First-principles data

- MgMoO4 (space group Cmcm): r2SCAN (remark: doubtful: it includes the strain energy of another functional's geometry) ΔE_f -2.53 eV/atom [measured: MgMoO4 (C2/m): formation enthalpy = -1400.1 kJ/mol (298 K)]